Q: What does r²SCAN give for 1T-CrSe2 (under biaxial strain of +1.5% in the (0001) plane)?
A: The DOS near E_F (about ±0.2 eV) is 0.493 states/eV per atom, the Fermi-surface average of v_F is 4.770 10⁵ m/s, the spin polarisation in the vicinity of the Fermi level is 49.87 % and the maximum local spin moment is 2.872 μB.

Task: estimate the PBE+D3(BJ) result for Mg2GeSnN4 (Pc) (under biaxial strain of -1% in the (001) plane).
Answer: directionally averaged hole effective mass (harmonic mean) 0.518 m_0, E_strained − E_unstrained 2.093 meV per atom and mean biaxial stress (tension positive) -2.515 GPa

Task: estimate the GGA-PBEsol result for Cu2FeSiTe4 (Fmm2) (under biaxial strain of +1.6% in the (001) plane).
Answer: maximum local spin moment 2.824 μB, E_strained − E_unstrained 2.575 meV per atom and mean biaxial stress (tension positive) 1.071 GPa

Q: What does PBE+U give for Gd5Ni9As4P3 (P-6)?
A: The unit-cell edge length a is 9.773 Å and the c-axis length is 4.051 Å.

Task: estimate the r²SCAN result for NbP (I41md) (under biaxial strain of +1% in the (001) plane).
Answer: E_strained − E_unstrained 3.820 meV per atom and mean biaxial stress (tension positive) 3.641 GPa

Q: What does GGA-PBEsol give for a 2D form of In2GaSe2S (uniaxially strained by +0.75% along a shortest lattice vector)?
A: The E_strained − E_unstrained is 0.282 meV per atom and the σ_2D (uniaxial, tensile positive) is 0.420 N/m.

Task: estimate the GFN1-xTB (tight binding) result for ordered AgCl0.6I0.4 (Immm) (under biaxial strain of +2% in the (001) plane).
Answer: electron effective mass 0.55 m_0

Task: estimate the rev-vdW-DF2 result for ordered Cd0.5Zn0.5O (P4/mmm).
Answer: atomic volume 12.3 Å^3/atom

Q: What does PBE+D3(BJ) give for InTaAs2Cl2 (Pm) (under biaxial strain of -1.6% in the (001) plane)?
A: The atomic volume is 25.0 Å^3/atom.

Q: What does Stillinger-Weber (force field) give for a 2D form of MoSSe (-1% in-plane biaxial strain)?
A: The E_strained − E_unstrained is 2.516 meV per atom and the mean in-plane 2D stress (positive = tensile) is -1.381 N/m.

Q: What does r²SCAN give for BaNiCrF7 (C2)?
A: The total magnetic moment per atom is 0.00 μB/atom.

As measured, unstrained GaN (zincblende, F-43m) has an electronic permittivity of 5.3 (300 K).
Task: estimate the GGA-PBEsol result for zinc-blende GaN (F-43m) (+2.4% biaxial strain in the (001) plane, other dimensions held).
Answer: lowest q = 0 optical phonon frequency ν_opt (minus sign if imaginary) 493.5 cm^-1 and ⟨ε_∞⟩ 6.307

Task: estimate the GGA-PBE result for half-Heusler ScNiSb (F-43m).
Answer: atomic volume 19.1 Å^3/atom

Task: estimate the GGA-PBE result for InAl5Sb6 (P31m) (under biaxial strain of +2.4% in the (10-10) plane).
Answer: directionally averaged hole effective mass (harmonic mean) 0.113 m_0, E_strained − E_unstrained 10.76 meV per atom and mean biaxial stress (tension positive) 2.256 GPa

Task: estimate the MACE-MPA-0 (machine-learned potential) result for Co3NiSi8 (R-3m) (under biaxial strain of -2% in the (0001) plane).
Answer: E_strained − E_unstrained 12.06 meV per atom and mean biaxial stress (tension positive) -7.377 GPa

Q: What does r²SCAN give for ordered TiSi0.5Ge0.5 (P-6m2) (under biaxial strain of -1.6% in the (0001) plane) (remark: without LO-TO splitting)?
A: The ω_max(Γ) is 409 cm^-1.